Computed values

freestanding (010)-oriented nonpolar Pbcn HfO2 thin film with a thickness of 6 cation layers, indexed on a 4.9 × 5.7 × 5.2 Å cell, with 1 H2O taken up on each face per 25 Å² cell / r²SCAN+rVV10 (remark: not checked against measurements; it may have no barrier to the lower form; only metastable) / relative energy ΔE taking the bulk m-phase (P21/c) and isolated H2O at 0 K as zero: 324.4 meV per cation / ΔE above the lowest-energy configuration found for the same film: 87 meV per cation
diffusion of the interstitial B along the (101) twin boundary in C54 TiSi2, with a the shortest axis and c the longest / RPBE (remark: not checked against measurements) / energy of the defect at the boundary minus that of the same defect in bulk TiSi2: 0.18 eV
clean Ru(0001), one impact of a neutral 5 eV Cl atom, incident along the normal, aimed at a point 0.1 Å from the highest Ru atom, on a line that passes 0.10 Å from Ru at the top and 1.48 Å from Ru 2.0 Å below the top, slab at 0 K, depths below the host's highest atom, negative above it / r²SCAN molecular dynamics (remark: one trajectory, not a mean) / kinetic energy (KE) of the substrate atoms at a simulation time of 75.5 fs: 2.76 eV / kinetic energy (KE) of the substrate atoms at a simulation time of 101.3 fs: 1.94 eV / kinetic energy (KE) of the substrate atoms at a simulation time of 181.7 fs: 2.70 eV / kinetic energy (KE) of the substrate atoms at a simulation time of 262.1 fs: 2.67 eV / kinetic energy (KE) of the substrate atoms at a simulation time of 334.1 fs: 3.48 eV / kinetic energy (KE) of the substrate atoms at a simulation time of 392.2 fs: 3.28 eV
interstitial O near the a-HfO2/a-In3GaZn2O8 interface, 0.3 Å into the amorphous In3GaZn2O8 from interface 2, bonded to 1 Hf + 1 In + 1 O at charge 0, bonded to 2 Hf + 1 In at charge -2 / HSE (remark: one site in one model; one charge is only metastable; the glass itself may hold the carrier; not converged with the cell's size; its depth differs with its charge; this method missed its lab check) / (0/-1) charge transition level above the a-In3GaZn2O8 VBM: 2.81 eV / thermodynamic transition level (0/-1), energy below the conduction band minimum of amorphous In3GaZn2O8: -0.55 eV / (0/-1) charge transition level above the a-HfO2 VBM: 2.79 eV / thermodynamic transition level (0/-1), energy below the conduction band minimum of amorphous HfO2: 2.77 eV
α-cristobalite SiO2(101) with 4.9 single silanols per nm², band of the Si-O stretch of OH bonded to Si (the higher in wavenumber of 2 such; 3 modes per cell) at the reacting site after the step O-SiMe3* + Sn(NMe2)4 → O-Sn(NMe2)3* + SiMe3(NMe2) (earlier: SiMe3(NMe2) binds at O-H and loses NMe2 as HNMe2), 1.6 nm² cell / GGA-PBEsol (remark: such values missed their lab check in r2SCAN+rVV10; the product may have lower forms) / intensity-weighted average harmonic wavenumber: 976 cm⁻¹
individual Pt atom on the (110) surface of Nb / r²SCAN+rVV10 / nearest-neighbor Nb distance at the lowest-energy site: 2.54 Å / adsorption height at the most stable site, measured from the clean surface's topmost atom: 1.89 Å / Bader charge at the most stable site: -1.02 e / abs(m_s) of the adatom from Hirshfeld partitioning, lowest-energy adsorption site: 0.00 Bohr magnetons
non-crystalline In-Zn oxide of metal composition In:Zn = 2:1, Zn atom (neighbours O at 1.91, 1.92 and 2.02 Å; H at 1.74 Å; nearest metal In at 3.12 Å; 1.74 Å from the defect) at an O vacancy with one H 3.8 Å away (charge -1; as H on metal; the missing O was bonded to 3 In and 1 Zn; the metals nearest to the vacant site are Zn at 1.8 Å, In at 1.8 Å, In at 2.2 Å, Zn at 2.9 Å and In at 3.2 Å) / r²SCAN ΔSCF (remark: not checked against measurements; a learned potential made the glass; it may ionize in a larger cell; metals trap two of the electrons, and in HSE06 such forms are almost never as stable as charge +1; without the cell's charged background, about 0.2 eV higher per unit of positive charge) / Zn 2p BE shift vs. mean Zn BE of the defect-free film: 0.26 eV
clean Pt(111), one impact of a neutral 4 eV Xe atom, incident at 45° from the normal, on a line that passes 1.61 Å from Pt at the top and 0.84 Å from Pt at the top, slab at 0 K, at the moment of the greatest force on the projectile / r²SCAN (remark: not checked against measurements; one trajectory, not a mean) / system potential energy measured from that of the unperturbed target and the free projectile: 1.36 eV